Computed values

A (100)-oriented surface of Al1 Ga2 N3 (Imm2) (4.7 Å slab) was studied in PBEsol, where its E_surf equals 2.19 J m-2.
A (111)-oriented surface of L12 Fe₃Pd (8.6 Å slab) was studied in WC, where its net magnetic moment μ equals 2.19 μB/atom.